DFT results

* amorphous Si–Sb–Te (21 at.% Si, 15 at.% Sb and 64 at.% Te): r2SCAN (remark: a learned potential made the glass) static dielectric constant 18.5
* amorphous Hf-Lu-O-N (cation ratio Hf:Lu = 80:20, N/(N+O) = 0.5): r2SCAN (remark: a learned potential made the glass) static dielectric constant 23.6
* amorphous Si0.54K0.3B0.08Na0.08Ox: r2SCAN (remark: a learned potential made the glass) static dielectric constant 5.58
* amorphous Hf55Ta45 oxide: r2SCAN (remark: a learned potential made the glass) static dielectric constant 18.6